Simulation summary

A (010)-oriented surface of Ga3Al2P3S3 [No. 25] (terminated by GaP over GaP and GaP, from the bulk band edges) was studied in r2SCAN, where its ionisation energy equals 5.5 eV.
Within r2SCAN+rVV10, a (100)-oriented surface of Sm(NH2SO3)3·H2O [No. 2] (terminated by half a layer of O over O, from the bulk band edges) (remark: 4f levels left out) is found to have an ionisation energy of 8.0 eV.
Within HSE06, the (001) surface of CsCN7 [P212121] (ending in N over N, from the bulk band edges) is found to have an ionisation energy of 6.9 eV.
Within r2SCAN, a (010)-oriented surface of MgZn2S3 [No. 44] (terminated by ZnS over MgS, from the bulk band edges) is found to have an ionisation energy of 6.7 eV.
Within HSE06, a (120)-oriented surface of K2In2B2P4O16(OH)2 [No. 2] (terminated by O over O and O, from the bulk band edges) is found to have an ionisation energy of 9.2 eV.
In the lab, Si (Fd-3m) shows an ionisation energy of 5.17 eV. A (211)-oriented surface of type-I clathrate Si [No. 223] (terminated by half a layer of Si over half a layer of Si, half a layer of Si and Si, from the bulk band edges) was studied in r2SCAN, where its ionisation energy equals 5.7 eV.
The (11-1) surface of Cu2Ga2TeS3 [C2] (ending in CuGaTeS over Ga, from the bulk band edges) was studied in r2SCAN, where its ionisation energy equals 5.2 eV.
Within HSE06, the (0001) surface of MgPdF6 [R-3] (ending in half a plane of Mg over 3 F, from the bulk band edges) is found to have an ionisation energy of 11.9 eV.
Measurements on BaSnO3 (Pm-3m) find an ionisation energy of 7.01 eV. Within HSE06, a (210)-oriented surface of cubic BaSnO3 [No. 221] (terminated by half a layer of BaO over SnO2, from the bulk band edges) is found to have an ionisation energy of 5.9 eV.
A (0001)-oriented surface of Bi6GeSe10 [No. 166] (terminated by Se over Bi, Se, Bi, Se, Se, Bi, Se and Ge, from the bulk band edges) was studied in HSE06, where its ionisation energy equals 5.8 eV.
Within r2SCAN+U, the (001) surface of Ba2VO4 [P21/c] (ending in Ba over O, from the bulk band edges) (remark: The ionisation energy lies outside the usual range, so it may be wrong) is found to have an ionisation energy of 1.5 eV.
A (100)-oriented surface of Mg2NiTa2O8 [No. 15] (terminated by half a layer of Ni over O, from the bulk band edges) was studied in HSE06, where its ionisation energy equals 6.8 eV.
Within r2SCAN, a (100)-oriented surface of MgGe2O5 [No. 2] (terminated by O over Mg, from the bulk band edges) is found to have an ionisation energy of 8.0 eV.
The (01-12) surface of Ca3GeN3 [R-3] (ending in Ca over N, from the bulk band edges) was studied in HSE06, where its ionisation energy equals 3.3 eV.
A (11-20)-oriented surface of La3AgSnS7 [No. 173] (terminated by La over S, from the bulk band edges) was studied in HSE06, where its ionisation energy equals 4.9 eV.
Within r2SCAN+U, a (2-1-14)-oriented surface of InAlVF6 [No. 149] (terminated by F over InAlVF4, from the bulk band edges) is found to have an ionisation energy of 4.8 eV.
A (111)-oriented surface of Ca2GaNbO6 [No. 12] (terminated by 2 O over O, from the bulk band edges) was studied in r2SCAN, where its ionisation energy equals 6.9 eV.
A (010)-oriented surface of orpiment (As2S3) [No. 14] (terminated by S over S and As, from the bulk band edges) was studied in r2SCAN+rVV10, where its ionisation energy equals 6.0 eV.
A (103)-oriented surface of tetragonal Ba2YCu3O6 [No. 123] (terminated by O over O and O, from the bulk band edges) was studied in HSE06, where its ionisation energy equals 5.3 eV.
A (102)-oriented surface of Sc2GeS4 [No. 62] (terminated by Ge over 2 S, from the bulk band edges) was studied in HSE06, where its ionisation energy equals 6.2 eV.
A (001)-oriented surface of Cu2Te2O5Cl2 [No. 81] (terminated by Cu2O2 over 2 Cl, from the bulk band edges) was studied in HSE06, where its ionisation energy equals 7.9 eV.
The (11-20) surface of Cd2TeSe [P3m1] (ending in Cd2TeSe over Cd2TeSe, from the bulk band edges) was studied in HSE06, where its ionisation energy equals 5.7 eV.
Within HSE06, the (11-20) surface of SrGe7P12 [R-3] (ending in P over P and SrGe, from the bulk band edges) is found to have an ionisation energy of 5.3 eV.
A (010)-oriented surface of NaCaAsO4 [No. 62] (terminated by half a layer of Na over O, from the bulk band edges) was studied in r2SCAN, where its ionisation energy equals 6.4 eV.
A (110)-oriented surface of MgIn2SnAs4 [No. 121] (terminated by In2As2 over MgSnAs2, from the bulk band edges) was studied in HSE06, where its ionisation energy equals 5.5 eV.
A (10-2)-oriented surface of SrAlNbO5 [No. 15] (terminated by 2 O over SrAlNbO, from the bulk band edges) was studied in r2SCAN, where its ionisation energy equals 7.0 eV.
Within r2SCAN, a (110)-oriented surface of SrVN2 [No. 14] (terminated by half a layer of V2N4 over SrV, from the bulk band edges) is found to have an ionisation energy of 3.3 eV.
The (010) surface of Sr2CaTeO6 [P21/c] (ending in O over O and SrO, from the bulk band edges) was studied in HSE06, where its ionisation energy equals 7.2 eV.
Within r2SCAN+U, a (10-1)-oriented surface of ZnNi9O10 [No. 2] (terminated by 2 O (out of Ni2O2) over 2 Ni (out of Ni2O2), Ni2O2 and ZnNiO2, from the bulk band edges) is found to have an ionisation energy of 7.1 eV.
As measured, SiC (phase not stated) has an ionisation energy of 6.46 eV (p-type; sum of electron affinity and band gap). A (10-10)-oriented surface of SiC [No. 186] (terminated by SiC (out of Si5C5) over Si4C4 (out of Si5C5) and Si6C6, from the bulk band edges) was studied in HSE06, where its ionisation energy equals 6.2 eV.
The (110) surface of Bi3AuO6 [P2/m] (ending in O over O and O, from the bulk band edges) was studied in HSE06, where its ionisation energy equals 6.1 eV.
A (10-1)-oriented surface of Cs3AlTe3 [No. 14] (terminated by Te over Cs, Cs, Cs and Al, from the bulk band edges) was studied in HSE06, where its ionisation energy equals 4.1 eV.